DFT results

According to DD-PBE0 on HSE06 geometries, Na incorporated on the Mg sublattice in magnesium oxide (charge 0, spin 1/2, about Cs symmetry, nucleus: Mg with 6 O at 2.02 to 2.13 Å, 2.13 Å from the atom with the most spin) (remark: HSE06, which gave the structure, may spread the hole too far; its structure isn't quite that of the measured centre; the isotropic part lacks core polarization) has an isotropic hyperfine constant a(²⁵Mg) of 7.90 MHz and a ²⁵Mg axial hyperfine parameter b (A∥ = a + 2b) of -0.91 MHz.